Crystal & Space group & System & Method & Maximum change in position of a host atom [angstrom] \\
\hline
GeWZr & Pnma, #62 & neutral interstitial He atom, simulation box of 24 atoms & r2SCAN meta-GGA & 0.177 \\
AsSe3Y4 & Pm-3m, #221 & neutral native Y interstitial, simulation box of 32 atoms & r2SCAN meta-GGA & 0.879 \\
Ba2LaNbO6 & I4/m, #87 & neutral vacant O site (6-fold site), simulation box of 40 atoms & GGA-PBEsol & 0.164 \\
ordered Hg0.5Zn0.5Se & P3m1, #156 & neutral native Hg interstitial, simulation box of 48 atoms & r2SCAN meta-GGA & 1.385 \\
In3Ga4AlAs8 & Cm & neutral In interstitial, 32-atom cell & r2SCAN meta-GGA & 2.454 \\
Pt9Sc2Zn & P4/mmm, #123 & neutral interstitial H atom, simulation box of 24 atoms & r2SCAN meta-GGA & 0.108 \\
N2Zr5 & P-1, #2 & neutral interstitial O atom, simulation box of 28 atoms & r2SCAN meta-GGA & 0.138 \\
AgAl & P21/m & neutral Ne interstitial, 32-atom cell & r2SCAN meta-GGA & 0.414 \\
CrF6Mg & P312, #149 & neutral native Cr interstitial, simulation box of 24 atoms & r2SCAN meta-GGA & 0.262 \\
CdGeIn2N4 & I-42m, #121 & neutral native Cd interstitial, simulation box of 32 atoms & r2SCAN meta-GGA & 1.236 \\
S7SeTaW3 & Pm, #6 & neutral interstitial Cu atom, simulation box of 24 atoms & r2SCAN+D3(BJ) & 0.101 \\
Ag4CaP2 & Cmmm, #65 & neutral vacant P site, simulation box of 35 atoms & GGA-PBEsol & 0.327 \\
Au4V & Fmmm, #69 & neutral interstitial H atom, simulation box of 30 atoms & r2SCAN meta-GGA & 0.166 \\
BaPt2As2 & I4/mmm & neutral H interstitial, 25-atom cell & r2SCAN meta-GGA & 0.100 \\
Pt2SrZn4 & P4_2/mnm, #136 & neutral native Sr interstitial, simulation box of 28 atoms & r2SCAN meta-GGA & 0.730 \\
ZrNi3Ge2Si2 & Pm & neutral Si vacancy (10-fold site), 32-atom cell & GGA-PBEsol & 2.077 \\
AgGeO5Ta & C2/c, #15 & neutral interstitial H atom, simulation box of 32 atoms & r2SCAN meta-GGA & 0.613 \\
Ti5Ru2C3 & R-3m & neutral B interstitial, 40-atom cell & r2SCAN meta-GGA & 0.238 \\
Ca3N & P6_3/mcm, #193 & neutral interstitial H atom, simulation box of 24 atoms & r2SCAN meta-GGA & 0.124 \\
AsCu3S4 & P-43m, #215 & neutral interstitial K atom, simulation box of 32 atoms & GGA-PBEsol & 1.488 \\
Hf6GaBi2 & P-62m & neutral O interstitial, 27-atom cell & r2SCAN meta-GGA & 0.194 \\
CrAsSe & Pca21 & neutral As interstitial, 24-atom cell & r2SCAN meta-GGA & 1.748 \\
BGa2Mg3Ru3 & P-62m, #189 & neutral Mg-on-Ru antisite, simulation box of 27 atoms & r2SCAN meta-GGA & 0.189 \\
Ba3Nb2O9Ti & P-3m1, #164 & neutral interstitial F atom, simulation box of 30 atoms & r2SCAN meta-GGA & 0.631 \\